nickel monoaluminide (Pm-3m, no. 221), Pt randomly substituted for Ni, 6.1 per 100 lattice sites, or 12% of the Ni sites
functional: r2SCAN on PBEsol geometries
rough share of the projected density of states at the Fermi level (on Ni): 83 %
rough share of the projected density of states at the Fermi level (on Al): 9 %
rough share of the projected density of states at the Fermi level (on Pt): 9 %

wolfram (Im-3m, no. 229), Rh randomly substituted for W, 3.0 per 100 lattice sites
functional: r2SCAN on PBEsol geometries
rough share of the projected density of states at the Fermi level (on W): 90 %
rough share of the projected density of states at the Fermi level (on Rh): 10 %